Task: estimate the r2SCAN+rVV10 result for Ti2SbSe2 in R-3m.
Answer: magnitude of the Ti spin magnetic moment with spin-orbit coupling 0.51 Bohr magnetons

Task: estimate the r2SCAN+rVV10 result for NaCaNpCl6 in P-31c.
Answer: magnitude of the Np spin magnetic moment with spin-orbit coupling 3.55 Bohr magnetons and total spin moment (SOC included) 3.87 μB per formula unit